First-principles data

Q: What does rev-vdW-DF2 give for the reaction SiH$_2$I$_2$* → SiH$_2$I* + I* on Ru/Si-terminated CsCl-type RuSi(110) precovered with 12.3 O per nm² (0.97 nm² cell) (remark: the layer has a lower arrangement that the search missed; the surface itself rearranges; counts from the reactant's rearranged layer; the search may have missed a lower arrangement of the layer; may include a further rebuilding of the surface)?
A: The I-Si distance in the transition state (breaking bond) is 3.39 Å, the magnitude of the transition state's imaginary frequency (rigid slab) is 134 cm-1, the net Bader charge on the adsorbate in the transition state is -0.09 e and the zero-point correction to the forward barrier is -0.08 eV.